Computed values

BaPbTi2O6 (#25) / r2SCAN / conduction-band effective mass: 0.87 m₀
Sn2HfF8 (#12), freestanding sheet, 2L / WC (remark: doubtful) / conduction-band effective mass: 2.13 m₀
Cs2SnBrI3 (#71) / HISS / conduction-band effective mass: 0.17 m₀
SnS2 (#166), freestanding sheet, 3L / r²SCAN+D3(BJ) / conduction-band effective mass: 0.41 m₀
ordered Sn0.25Si0.25Ge0.5Se2 (#5) / GLLB-SC (remark: doubtful) / conduction-band effective mass: 0.40 m₀
ordered Sc2Se1.5S1.5 (#12) / rev-vdW-DF2 (remark: doubtful) / conduction-band effective mass: 0.70 m₀
Sr5CaAs4P2 (#38) / r2SCAN / conduction-band effective mass: 0.22 m₀
MgCdAgInS4 (#8) / PBEsol / conduction-band effective mass: 0.12 m₀
Zn7S3Te3Se (#8) / r2SCAN / conduction-band effective mass: 0.15 m₀
ordered Ga0.5Al0.5Se0.5S0.5 (#156), freestanding sheet, 1-layer-thick film / rVV10 (remark: doubtful) / conduction-band effective mass: 0.50 m₀
ordered MgS0.2Te0.4Se0.4 (#8) / PBEsol / conduction-band effective mass: 0.19 m₀
GaAlS3 (#36), freestanding sheet, 1-layer-thick film / TASK / conduction-band effective mass: 0.32 m₀